formula, system, method, remark, XPS chemical shift of Zr 3d5/2 from the substrate component [eV]
hydroxylated monoclinic ZrO2 (-111) facet with 4.5 μ-OH groups per nm², "Zr atom (in C4H11N2Zr; bonded to 2 N and C, and to 2 O of the surface) of the adsorbed product of the step O-Zr(NMe2)3* → O-Zr(NMe2)(NMeCH2)* + HNMe2 (earlier: Zr(NMe2)4 binds at O-H and loses NMe2 as HNMe2), surface coverage 0.75 nm⁻²", HSE06 ΔSCF on r²SCAN+rVV10 geometries, "its lab check passed, but had no case like this; the product may have lower forms; less sure for a transition metal in a compound", -1.15